Mg4Hg4S7Se (P3m1) by HSE06 → theoretical band gap 1.47 eV